DFT results

At the r2SCAN+rVV10 on rescaled r2SCAN geometries level, an interstitial N atom (Nᵢ) in trigonal Al₃Ni₂ (P3̄m1) (in equilibrium with N₂ at 1 bar, compound phases excluded) (remark: not checked against measurements; the lowest interstitial has a host atom off its site, which may take a high barrier to reach; in the undisturbed crystal it would dissolve less, bind to vacancies more strongly and perhaps move faster) shows a log10 of the equilibrium concentration of dissolved N in atoms per host atom at 100 °C of -11.1, a log10 of the equilibrium concentration of dissolved N in atoms per host atom at 400 °C of -7.8 and a log10 of the equilibrium concentration of dissolved N in atoms per host atom at 800 °C of -6.2.

At the PBEsol on rescaled r2SCAN geometries level, an interstitial N atom (Nᵢ) in tetragonal IrO₂ (P4₂/mnm) (N kicks out one O and occupies its site, NH₃ and H₂ partial pressures of 1 bar each, neglecting compound formation) (remark: not checked against measurements) shows a log10 of the equilibrium concentration of dissolved N in atoms per host atom at 100 °C of -60.9, a log10 of the equilibrium concentration of dissolved N in atoms per host atom at 400 °C of -33.3 and a log10 of the equilibrium concentration of dissolved N in atoms per host atom at 800 °C of -20.3.

At the RPBE on rescaled r2SCAN geometries level, an interstitial N atom (Nᵢ) in hexagonal AlTi₂C (P6₃/mmc) (in equilibrium with N₂ at 1 bar, compound phases excluded) (remark: not checked against measurements; beyond the dilute limit, so only a formal value) shows a log10 of the equilibrium concentration of dissolved N in atoms per host atom at 100 °C of 5.8, a log10 of the equilibrium concentration of dissolved N in atoms per host atom at 400 °C of 0.9 and a log10 of the equilibrium concentration of dissolved N in atoms per host atom at 800 °C of -1.2.